tetragonal GaAgCu [P4/nmm] | r²SCAN | absorption of a small sphere in water (400 to 700 nm): 16 μm²/μm³ | absorption of a small sphere in water (700 to 1350 nm): 3.4 μm²/μm³
monoclinic VRb3Cl6 [C2/c] | r2SCAN+U+rVV10 | net moment: 0.20 μB/atom
trigonal Au2CaSrSb2 [P-3m1] | r2SCAN+rVV10 | sunlight absorbed by an opaque piece: 54 % | daylight through a 10 nm film: 19 % | width of hyperbolic range: 0.00 eV | mean interband ε2 from 800 to 2500 nm: 7.8
HfAg4 [I4/m] | r²SCAN | elastic constant (C11): 156 GPa | elastic constant (C12): 88.2 GPa | elastic constant (C13): 116 GPa | elastic constant (C33): 144 GPa | elastic constant (C44): 75.5 GPa | elastic constant (C66): 52.5 GPa
La2Ti3O9 [P-1] | r2SCAN shifted to the HSE06 gap | refractive index at 589 nm (at 18° from b): 2.10 | refractive index at 589 nm (at 44° from c): 2.17 | refractive index at 589 nm (at 28° from a): 2.20
trigonal VZrAt6 [P-31m] | r²SCAN | Neel temperature: 37 K | mean field temperature: 127 K | Curie Weiss temperature: -122 K | magnon bandwidth: 23 meV | fastest magnon speed: 23 km/s | slowest magnon speed: 3.7 km/s
CaRh4In3 [P4/mmm] | r²SCAN | interband ε2 (3 eV): 11 | interband ε2 (5 eV): 6.9
orthorhombic HfCuRbSe2S [Cmcm] | r²SCAN | field gradient Vzz (Se): 5.25 ×10²¹ V/m² | field gradient's asymmetry (Se): 0.63 | field gradient Vzz (S): -2.29 ×10²¹ V/m² | field gradient's asymmetry (S): 0.73 | quadrupole coupling size (S): 3.84 MHz | highest NQR line (S): 2.08 MHz